Calculated properties

thallium(I) difluorophosphate in Cmcm by r2SCAN+rVV10 → heat of formation -2.3 eV/atom